{"compound": "tetragonal ordered AmOBr0.5Cl0.5", "space_group": "#99", "method": "PBEsol", "remark": "doubtful", "density of states within about 0.2 eV of the Fermi energy [states/eV per atom]": 1.662, "degree of spin polarisation around E_F [%]": 100}
{"compound": "orthorhombic Pb2Sc2O5", "space_group": "#55", "system": "at 6 GPa", "method": "SevenNet-0 (machine-learned potential)", "mean atomic volume [A^3/atom]": 14.5}
{"compound": "MnAl", "space_group": "P4/mmm", "system": "spins up-up-down", "method": "HSE06", "remark": "doubtful", "E − E(FM start) [meV per Mn atom]": 21.97}
{"compound": "MgAg2GeTe4", "space_group": "I-42m", "method": "revM06", "calculated minimum direct energy gap [eV]": 2.220}
{"compound": "trigonal TaWSn2S8", "space_group": "#156", "method": "LDA", "density of states within about 0.4 eV of the Fermi energy [states/eV per atom]": 0.262}
{"compound": "tetragonal Ni4Pd3", "space_group": "#139", "method": "PBEsol", "calculated energy gap [eV]": 0.00}
{"compound": "tetragonal GdCdAsO", "space_group": "#129", "method": "PBEsol", "hole conductivity effective mass (directional harmonic mean) [m0]": 0.244, "largest single-site spin moment (m_max) [Bohr magnetons]": 6.763}
{"compound": "tetragonal YV2Ru3", "space_group": "#123", "method": "PBEsol", "calculated energy gap [eV]": 0.00}